First-principles data

Formula & System & Functional & Remark & Result \\
\hline
detachment of CF$_{3}$C(O)CC(CF$_{3}$)O from the Rh adatom of Rh(CF$_{3}$C(O)CC(CF$_{3}$)O)* on Rh(211), with CF$_{3}$C(O)CC(CF$_{3}$)O remaining on the surface & - & RPBE//rev-vdW-DF2 & an earlier saddle may be higher; the top lies below the separated reactants or products & activation barrier from the adsorbed reactant 0.73 eV \\
dissociation step *Ir(CH$_{2}$CHCH$_{2}$)(CO) → *Ir(CO) + *CH$_{2}$CHCH$_{2}$ on the (211) facet of Ir & - & RPBE//rev-vdW-DF2 & - & activation barrier from the adsorbed reactant 0.14 eV \\
Mo(C$_{6}$H$_{6}$)* decomposition to Mo* + C$_{6}$H$_{6}$* on Mo(110) in the presence of 10.7 preadsorbed O per nm² & 1.12 nm² cell & optB88-vdW//rev-vdW-DF2 & the same calculation in rev-vdW-DF2 missed its lab check on clean surfaces' barriers; the layer has a lower arrangement that the search missed; only an estimate, as no saddle converged & activation barrier from the adsorbed reactant 2.03 eV \\
elementary step Al(N(CH$_{3}$)$_{2}$)F* → N(CH$_{3}$)$_{2}$* + AlF* on Al$_{3}$Ta(110) (Al termination) & - & rev-vdW-DF2 & this method missed its lab check & activation barrier from the adsorbed reactant 1.11 eV \\
the reaction COH* → OH* + C* on Al/Rh-terminated RhAl(110) & - & RPBE//rev-vdW-DF2 & - & activation barrier from the adsorbed reactant 1.08 eV \\
OH* dissociation into H* and O* on I-covered Ru(0001) (5.9 I atoms nm⁻²) & 1.02 nm² cell & rev-vdW-DF2 & this method missed its lab check on clean surfaces' barriers & activation barrier from the adsorbed reactant 1.25 eV; reverse activation barrier from the separately adsorbed products 1.47 eV; energy of the transition state less that on the clean surface, both relative to the gas 0.72 eV \\
surface dissociation step NiHCl* + * → NiCl* + H* on Al/Ni-terminated NiAl(110) & - & rev-vdW-DF2 & this method missed its lab check & activation barrier from the adsorbed reactant 0.31 eV \\
the reaction CHCHC* → C2H2* + C* on Ni/Si-terminated NiSi(111) & - & optB88-vdW//rev-vdW-DF2 & the same calculation in rev-vdW-DF2 missed its lab check; the surface itself rearranges; a much lower path may exist & activation barrier from the adsorbed reactant 1.81 eV \\
dissociation of adsorbed CHCHCH into adsorbed C$_{2}$H$_{2}$ and CH on the Si-terminated (112) surface of tetragonal MoSi$_{2}$ & - & RPBE//rev-vdW-DF2 & the surface itself rearranges & activation barrier from the adsorbed reactant 1.26 eV \\
reaction SiH2Cl* → SiHCl* + H* on Si-terminated ZrSi2(021) (axes c < a < b) & - & optB88-vdW//rev-vdW-DF2 & the same calculation in rev-vdW-DF2 missed its lab check & activation barrier from the adsorbed reactant 0.54 eV \\
reaction C2* → 2 C* on N-terminated ε-TaN(10-11) & - & optB88-vdW//rev-vdW-DF2 & the same calculation in rev-vdW-DF2 missed its lab check; a much lower path may exist & activation barrier from the adsorbed reactant 3.32 eV \\
the reaction SiH3SiH2SiH2* → SiH3SiH2* + SiH2* on Si/Ti-terminated C54-TiSi2(131) (axes a < b < c) & - & r²SCAN+rVV10//rev-vdW-DF2 & the same calculation in rev-vdW-DF2 missed its lab check; a bond is so stretched that an adsorbate may be little more than its pieces; the barrier may be too low, as DFT didn't follow the whole path & activation barrier from the adsorbed reactant 0.81 eV \\
reaction Cu(P(CH3)3)(Cp)* → Cu(Cp)* + P(CH3)3* on Al-terminated θ-CuAl2(001) & - & r²SCAN+rVV10//rev-vdW-DF2 & the same calculation in rev-vdW-DF2 missed its lab check & activation barrier from the adsorbed reactant 0.39 eV; energy of the transition state relative to the gas-phase reactant -1.39 eV \\
SiCl$_{2}$F* dissociation to SiCl$_{2}$* + F* over the Ru/Si-terminated CsCl-type RuSi(110) slab & - & optB88-vdW//rev-vdW-DF2 & the same calculation in rev-vdW-DF2 missed its lab check & activation barrier from the adsorbed reactant 1.03 eV \\
SiF* dissociation to F* and Si* on δ-Ni$_{2}$Si(100) with Ni termination (indexed with b < a < c) & - & rev-vdW-DF2 & this method missed its lab check & activation barrier from the adsorbed reactant 1.01 eV \\
Al(CH$_{3}$CH(CH$_{2}$)CH$_{3}$)Br* decomposition to Al(CH$_{3}$CH(CH$_{2}$)CH$_{3}$)* + Br* on the aluminum-terminated (110) surface of Al$_{3}$Ti & - & RPBE//rev-vdW-DF2 & - & activation barrier from the adsorbed reactant 0.19 eV \\